DFT results

Formula & Case & Method & Remark & net Bader charge of the reacting O at the TS [e] & net Bader charge of the reacting H at the TS [e] & net Bader charge of the reacting Si at the TS [e] & net Bader charge of the reacting Cl at the TS [e] \\
\hline
low-cristobalite SiO$_{2}$(101) carrying 4.9 single (Q³) SiOH groups per 100 Å² & reaction O-H* + SiMe2Cl2 → O-SiMe2Cl* + HCl (first ligand exchange), 1.63 nm² surface cell & r2SCAN+rVV10 & charges from the smooth valence density & -1.54 & 0.71 & 2.78 & -0.74 \\